1. Ga4GeS7 (Pc): r2SCAN meta-GGA volume 23.1 Å³ per atom
2. ZrAgInAl (Pmmm, orthorhombic): r2SCAN meta-GGA volume 19.2 Å³ per atom